| formula | case | theory | remark | Hf Bader charge (ground state) [e] | final-state Bader charge of Hf, including the core-hole charge [e] |
|---|---|---|---|---|---|
| HfO2(001) (monoclinic, clean surface) | surface Hf atom (bonded to 5 O, and to O of the adsorbate; 0.8 Å below the adsorbate-free surface's top heavy atom) beside adsorbed atomic O, coverage 0.95 per nm² | r²SCAN on r²SCAN+rVV10 geometries | the surface is metastable, as it has a lower form | 2.64 | 2.76 |